DFT results

Calculations on the gas-phase dissociation SiHMe(OEt) → SiH(OEt) + CH3 with CCSD(T)//ωB97X-D3(BJ) (remark: not checked against measurements) yield a bond strength (BDE, 0 K) of 2.19 eV.
With ωB97M-V//ωB97X-D3(BJ), we obtain for the gas-phase dissociation ScO(OH) → ScO + OH (remark: not checked against measurements) a bond strength (BDE, 0 K) of 4.79 eV.
With PBE0-D3(BJ)//ωB97X-D3(BJ), we obtain for the Mo(NH$_2$) + O channel of gas-phase MoO(NH$_2$) dissociation (remark: not checked against measurements; a structure keeps a stray imaginary mode) a bond strength (BDE, 0 K) of 6.32 eV.
With r2SCAN-D4//ωB97X-D3(BJ), we obtain for the gas-phase dissociation Si(O)Me2 → Si(O)Me + CH3 (remark: not checked against measurements) a bond strength (BDE, 0 K) of 3.34 eV.
With r2SCAN-D4//ωB97X-D3(BJ), we obtain for the W(CO)$_4$(PH$_3$) + CO dissociation channel of the isolated W(CO)$_5$(PH$_3$) molecule (remark: not checked against measurements) a bond strength (BDE, 0 K) of 2.10 eV.
Calculations on the AlBr + H channel of gas-phase AlHBr dissociation with r2SCAN-D4//ωB97X-D3(BJ) (remark: not checked against measurements) yield a bond strength (BDE, 0 K) of 1.76 eV.
With CCSD(T)//ωB97X-D3(BJ), we obtain for the AlH + NH$_3$ dissociation channel of the isolated AlH(NH$_3$) molecule (remark: not checked against measurements) a bond strength (BDE, 0 K) of 0.52 eV.
With CCSD(T)//ωB97X-D3(BJ), we obtain for the SnBr + F channel of gas-phase SnFBr dissociation (remark: not checked against measurements) a bond strength (BDE, 0 K) of 5.06 eV.